We ran DFT (r2SCAN) on MnFeB [C2/c, #15] and found that its angle away from parallel or antiparallel alignment for the spiral's nearest rotating spins is 35 deg.